Simulation summary

| Formula | Symmetry | Theory | Result |
|---|---|---|---|
| PdPt3Si4 | Cm | r2SCAN | ρ 11.13 g/cm3; average nearest-neighbor distance 2.421 Å; a-axis lattice constant 11.20 Å; lattice constant b 7.162 Å; lattice constant c 8.193 Å; ∠(a, c) of the conventional cell 133.1 ° |
| Ba1 H6 V1 | R-3, No. 148 | PBEsol | ρ 3.690 g/cm3; average nearest-neighbor distance 1.859 Å; a-axis lattice constant 6.601 Å; lattice constant c 6.952 Å; mean distance between the H site and its first-shell neighbors 1.751 Å |